- clean silicon (111)-2×2 with adatoms, band of the symmetric Ge-H stretch of GeH3 bonded to Si (2 modes per cell) at the reacting site after the step Ge2H6(g) → GeH3* + GeH3* (at an adatom and the nearest rest atom (bare Si and bare Si)), computational cell 1.5 nm² in area: r²SCAN+rVV10 (remark: the product may have lower forms) harmonic wavenumber of the lowest mode in the band 2109 cm^-1, max. harmonic freq. in the band 2120 cm^-1